First-principles data

[r2SCAN+rVV10 with HSE06 band edges] AgP15 [P-1], N on P's site, site 2i at 0.37 0.55 0.63, in the growth that favours it most: charge-state 0 formation energy (E_F at the VB maximum) = 1.18 eV
[DFT-HSE06] Ba0.238Pb0.762TiO3 [P4mm], random alloy: gaps to the conduction edge at other points (Z) = 3.24 eV